Computed values

With r2SCAN+rVV10, we obtain for Co₂TeSe₃ in C2/m a Se 4p orbital occupancy per atom of 4.3 and an EF-referenced center of mass of the occupied Se 4p partial DOS of -3.52 eV.